Computed values

Formula  Space group  System  Method  Remark  Activation energy of diffusion at a fixed vacancy concentration [eV]
OsAl  #221  vacancy-mediated migration of Na, replacing osmium, with an osmium-site vacancy as its partner  RPBE on r²SCAN geometries  the same calculation in r2SCAN missed its lab check; an upper bound  2.42
ScAl  #221  vacancy-mediated migration of Bi, replacing aluminum, with an aluminum-site vacancy as its partner  PBEsol on r²SCAN geometries  the same calculation in r2SCAN missed its lab check; the whole cell distorts, so it may depend on the cell's size; an upper bound  2.19
tantalum diboride (TaB2)  #191  vacancy-mediated migration of Zr, replacing tantalum, with a tantalum-site vacancy as its partner  r2SCAN  this method missed its lab check; the ideal crystal is unstable in this method  6.31
niobium subnitride (Nb2N)  #162  vacancy-mediated migration of Be, replacing niobium, with a niobium-site vacancy as its partner  RPBE on r²SCAN geometries  the same calculation in r2SCAN missed its lab check  2.21
vanadium(III) nitride (VN)  #187  vacancy-mediated migration of Bi, replacing nitrogen, with a nitrogen-site vacancy as its partner  RPBE on r²SCAN geometries  the same calculation in r2SCAN missed its lab check; a structure wasn't relaxed in its final electronic state; an upper bound  2.95
niobium diboride (NbB2)  #191  vacancy-mediated migration of Pt, replacing niobium, with a niobium-site vacancy as its partner  RPBE on r²SCAN geometries  the same calculation in r2SCAN missed its lab check  4.35